{"compound": "RuNi3Si8", "space_group": "Cmmm", "method": "GGA-PBE", "DOS within ~0.4 eV of EF [states/eV per atom]": 0.234}
{"compound": "Zn2HgSn", "space_group": "Cm", "method": "vdW-DF2", "remark": "doubtful", "mean Fermi speed [10⁵ m/s]": 9.452}
{"compound": "ordered PtGe0.25Si0.75", "space_group": "Pm", "system": "-1% biaxial strain in the (001) plane", "method": "GGA-PBE", "longest Pt–neighbour distance in the first coordination sphere [Å]": 3.041, "(001) out-of-plane strain [%]": 1.015}
{"compound": "GaSb", "system": "freestanding sheet", "method": "r²SCAN", "lowest q = 0 optical phonon frequency ν_opt (minus sign if imaginary) [cm-1]": -103.1}
{"compound": "ScYAl2O6", "space_group": "I-42m", "method": "GGA-PBEsol", "average volume per atom [Å^3/atom]": 10}
{"compound": "PbZnSe2", "space_group": "P3m1", "system": "on the lattice of PbCdSe2", "method": "GGA-PBE", "calculated band gap [eV]": 1.0}
{"compound": "ZnTe", "system": "+3% biaxial strain in the (001) plane, other dimensions held", "measured": "unstrained ZnTe (cubic, F-43m): static permittivity = 10.4 (300 K)", "method": "GGA-PBEsol", "remark": "doubtful", "static dielectric constant": 12}
{"compound": "GaTe", "system": "sheet", "method": "HSE", "electron affinity [eV]": 3.5}
{"compound": "ordered In0.5GaAl0.5O3", "space_group": "R3", "system": "-0.5% uniaxial strain along [1-100]", "method": "HSE06@PBE", "calculated min. direct gap [eV]": 4.569}
{"compound": "SbVSe4", "space_group": "P-6m2", "system": "+0.5% uniaxial strain along [11-20]", "method": "PBE+D3(BJ)", "cell length a [Å]": 3.466, "cell length c [Å]": 12.83, "ρ_calc [g/cm³]": 6.057, "mean nearest-neighbour (NN) spacing [Å]": 2.653, "distance from antimony to the closest atom in its first coordination shell [Å]": 2.776, "longest Sb–neighbour distance in the first coordination sphere [Å]": 2.778}
{"compound": "InAlS3", "space_group": "P63/mmc", "system": "+1% uniaxial strain along [11-20], other dimensions held", "method": "HSE06@PBE", "calculated band gap [eV]": 2.1}
{"compound": "GeSn3", "space_group": "P-4m2", "method": "GFN1-xTB (tight binding)", "average volume per atom [Å^3/atom]": 31}